We ran DFT (r2SCAN) on ZnGeTeO6 (P312, No. 149) and found that its energy of formation is -1.45 eV per atom. We ran hybrid DFT (HSE06) on wadeite-type SnRb2Si3O9 and found that its calculated least direct gap is 6.35 eV. We ran DFT (r2SCAN) on NiTa4B(110) (P4/nbm, No. 125) (no spin) and found that its surface energy is 3.18 J/m². When Hf3Ba4S10 (I4/mmm, No. 139) is calculated with r2SCAN+rVV10, the binding energy of a hydrogen-like donor is 5.9 meV, the orbital radius of a hydrogen-like donor is 27.4 Å and the static permittivity that screens a point charge is 41.4. We ran hybrid DFT (HSE06) on hexagonal GaErO3 (remark: 4f levels left out) and found that its calculated least direct gap is 4.79 eV and its calculated band gap with spin-orbit coupling is 4.72 eV. When ordered SiSe0.75S0.25(310) (Pmn21, No. 31) is calculated with DFT (r2SCAN) (remark: perhaps lowered by a distortion), the surface energy is 0.10 J/m². We ran DFT (r2SCAN) on IrLi3 (Fm-3m, No. 225) (remark: with most of the surface rearranged) and found that its elongation of the equilibrium shape is 1, its flatness of the equilibrium shape is 1, its share of the equilibrium shape on its main form of face is 100 % and its sphericity of the equilibrium shape is 0.95. We ran RPA, on RPBE's structures on B2 RuTi(110) (sites: 1) and found that its adsorption energy of H in the RPA is -0.93 eV, its adsorption energy of OH in the RPA is -1.95 eV and its adsorption energy of H less that of OH in the RPA is 1.02 eV.